According to MACE-MPA-0 (machine-learned potential), Te at the Nb position in fergusonite YNbO4 (1 in every 8 substituted) has a substitution energy E_sub of 6.3 eV.

At the MACE-MPA-0 (machine-learned potential) level, Co5Ga (C2/m) shows a Hill-averaged shear modulus G_H of 77.45 GPa, a VRH Young's modulus of 202.5 GPa, a Poisson's ratio ν_H in the Hill approximation of 0.307, a longitudinal acoustic velocity (polycrystalline average) of 5.612 km/s, a transverse wave speed c_T in a polycrystalline solid of 2.959 km/s and a Debye temperature Θ_D from the average sound velocity of 437.6 K.

At the rVV10 level, Ge at the In position (site 3 of 3) in In3GaSe4 (Cm) (1 in every 12 substituted) (remark: doubtful: it relaxed to a cell whose proportions differ from the given one's by over 8%) shows a calculated HOMO-LUMO gap of 0.000 eV.

According to r²SCAN, ZrTi5Ge3 (Amm2) has a mean interatomic distance between titanium and its 11 nearest neighbouring atoms of 2.908 angstrom.

According to SCAN+rVV10, the (100) surface of KNaCdSnS4 (I-4) (10.5 Å film) has a calculated lowest direct bandgap of 2.308 eV.

At the r²SCAN level, the neutral Nb vacancy in Rb2NbSeCl5 (I4mm) (36-atom host supercell, chemical potentials taken from the elemental phases) shows an energy of formation of 5.8 eV.

At the r2SCAN+D3(BJ) level, P at the S position (site 2 of 3) in Zr2TiS6 (P-3m1) (1 in every 24 substituted) shows an a-axis lattice constant of 3.594 angstrom, a unit cell dimension c of 17.15 angstrom, a mean dopant-site bond length (CN = 3) of 2.581 angstrom and a volume change per atom of -1.126 %.

According to HSE, Mn2FeCo (I4/mmm) has a density of states within about 0.2 eV of the Fermi energy of 0.407 states/eV per atom, a spin polarisation near the Fermi level of -51.26 % and a maximum atom-resolved spin moment of 3.559 Bohr magnetons.

According to r²SCAN, a neutral S-on-Se antisite (next to 4 Zn) in HgZn5S4Se2 (P1) (24-atom cell, from the pure elements) has an energy of formation of -0.2 eV.

At the HSE level, BaCaAs2 (P-6m2) shows an elastic modulus C44 of 26.86 GPa, a Poisson's ratio ν_H in the Hill approximation of 0.245, a longitudinal acoustic velocity (polycrystalline average) of 4.189 km/s, a transverse wave speed c_T in a polycrystalline solid of 2.433 km/s and a Debye temperature Θ_D from the average sound velocity of 254.5 K.

At the r²SCAN level, a (101)-oriented LiLuS2 surface (I41/amd) (d_slab = 9.5 Å) shows a γ_surf of 0.6 J m-2.

According to BEEF-vdW, Pd3CuSe6 (R3) has a density of states within about 0.4 eV of the Fermi energy of 0.497 states/eV per atom.

At the GGA-PBEsol level, a (10-10)-oriented MgZn2-type YRu2 surface (d_slab = 4.5 Å) shows a γ_surf of 2.1 J m-2.

According to WC, La5Pt2 (C2/c) has a density of states within about 0.4 eV of the Fermi energy of 1.201 states/eV per atom.

According to WC, Ag4Cu2Ni3 (Cm) has a density of states within about 0.4 eV of the Fermi energy of 0.911 states/eV per atom, a spin polarisation near the Fermi level of -23.84 % and a maximum atom-resolved spin moment of 0.332 Bohr magnetons.

At the r2SCAN+rVV10 level, the neutral Sr vacancy in SrBiBS4 (P-1) (28-site supercell) shows a calculated maximum gap around the Fermi energy of 1.893 eV and a calculated HOMO-LUMO gap of 1.893 eV.

At the HSE level, D019 WCo3 (P63/mmc) shows a density of states within about 0.4 eV of the Fermi energy of 0.354 states/eV per atom, a spin polarisation near the Fermi level of 12.48 % and a maximum atom-resolved spin moment of 1.108 Bohr magnetons.

According to HSE, a (100)-oriented MgBeZn2O4 surface (I-42m) (d_slab = 6.6 Å) has a VBM depth below vacuum of 7.2 eV.

At the SG4 level, a (010)-oriented Cd2ZnS2Te surface (Imm2) (d_slab = 4.2 Å) (remark: doubtful: it includes the strain energy of another functional's geometry) shows a γ_surf of 0.3 J m-2.

At the LDA level, Mn at the Mg position in MgNiN (P42/mmc) (1 in every 8 substituted) shows a density of states within about 0.4 eV of the Fermi energy of 0.598 states/eV per atom, a spin polarisation near the Fermi level of 4.31 %, a total spin magnetic moment of the cell of 0.372 Bohr magnetons and a maximum atom-resolved spin moment of 2.144 Bohr magnetons.

At the HSE level, a (001)-oriented NbNi2 surface (I4/mmm) (d_slab = 11.7 Å) shows a calculated energy gap of 0.0 eV.

At the r2SCAN-L level, W substituting for Ti in LiNbO3-type ZnTiO3 (R3c) (1 in 8) shows a total spin magnetic moment of the cell of 2 Bohr magnetons and a maximum atom-resolved spin moment of 1.120 Bohr magnetons.

According to GGA-PBEsol, Mg substituting for Si in CoNiSi (Pnma) (1 in 8) (remark: doubtful) has a total spin magnetic moment of the cell of 0.000 Bohr magnetons and a maximum atom-resolved spin moment of 0.000 Bohr magnetons.

At the HSE12s level, Sc5S2 (C2/c) shows a calculated energy gap of 0.0 eV.